DFT results

According to rVV10, the point defect As_S (site 7 of 7) in W2Mo2S7Te (P1) (1-in-14 replacement) has an energy of substitution of 1.94 eV.